Simulation summary

crystal  symmetry  functional  mean atomic volume [Å³ per atom]
Cu$_5$SiAsS$_7$  P2$_1$  r2SCAN  17.8